Q: What does r2SCAN meta-GGA give for BaGeO<sub>3</sub> (P-1)?
A: The average atomic basin volume of barium from Bader analysis is 25.4 Å3, the average atomic basin volume of germanium from Bader analysis is 8.2 Å3 and the average atomic basin volume of oxygen from Bader analysis is 17.3 Å3.

Q: What does r2SCAN meta-GGA give for Cr<sub>3</sub>InS<sub>5</sub> (C2/m)?
A: The average atomic basin volume of indium from Bader analysis is 28.7 Å3, the average atomic basin volume of chromium from Bader analysis is 9.5 Å3 and the average atomic basin volume of sulfur from Bader analysis is 23.0 Å3.

Task: estimate the r2SCAN meta-GGA result for Pd<sub>5</sub>NbMg<sub>4</sub> (P4/mmm).
Answer: average atomic basin volume of magnesium from Bader analysis 5.5 Å3, average atomic basin volume of niobium from Bader analysis 14.8 Å3 and average atomic basin volume of palladium from Bader analysis 24.1 Å3

Q: What does r²SCAN+rVV10 give for Ca2Sn2Se5 (Cmc21)?
A: The average atomic basin volume of calcium from Bader analysis is 14.8 Å3, the average atomic basin volume of tin from Bader analysis is 22.4 Å3 and the average atomic basin volume of selenium from Bader analysis is 33.9 Å3.